Calculated properties

LuBiF6 in P-6; r2SCAN; magnetic moment per atom: 0.00 μB/atom
Pa$_2$IrSb$_4$ in P$\bar{4}$m2, No. 115; PBE; enthalpy of formation: -0.60 eV/atom
Ca$_4$Fe$_2$Ti$_2$O$_{11}$ in Cc, No. 9; r²SCAN+U; crystal density: 4.00 g/cc; E$_{compound}$ − E$_{competing}$ phases: 14 meV atom⁻¹
Ti$_2$B$_2$C in R$\bar{3}$m, No. 166; PBE; enthalpy of formation: -0.96 eV/atom
Mn$_2$Ni$_3$Ga$_3$ in P6$_3$/mcm, No. 193; r2SCAN; enthalpy of formation: -0.25 eV/atom
Rb3V3O8 in P-3m1; r2SCAN; magnetic moment per atom: 0.00 μB/atom
Ca$_2$AgBiS$_4$ in Cmmm, No. 65, element: Ag; r²SCAN, harmonic; r2SCAN wavenumber of the lowest Γ-point optical phonon (negative when imaginary): 37 1/cm; ω$_{max}$(Γ) (r2SCAN, no LO-TO splitting): 270 1/cm; r2SCAN minimum phonon frequency ω$_{min}$ over cell-doubling modes (< 0 if imaginary): -19 1/cm; frequency of the most unstable phonon mode from r2SCAN (negative, or 0 if all modes are stable): -19 1/cm; phonon cutoff frequency from r2SCAN: 298 1/cm
MgAl2ZrN4 in R-3m; r2SCAN; enthalpy of formation: -1.44 eV/atom
LaAuGa in Imm2; r2SCAN; volume per atom: 23.2 Å³/atom
Rb$_2$LiIrF$_6$ in Fm$\bar{3}$m, No. 225, gap: HSE06, wavelength: 589, thickness: 500; r²SCAN with independent particles and HSE06's gap, where absorption reaches 1 per μm; threshold energy hν for an absorption coefficient of 1 per micron: 4.77 eV
Gd$_2$Al$_3$Ge$_4$ in Cmce, No. 64; r2SCAN (remark: the magnetic order is undecided); largest atomic magnetic moment: 7.09 μ_B; net magnetization: 0.00 T; spin polarization ratio at the Fermi energy (absolute value): 0.0 %; energy change from FM to the most stable non-FM ordering: 0.0 meV per magnetic atom
Li2CuF4 in C2/m; r2SCAN; magnetic moment per atom: 0.00 μB/atom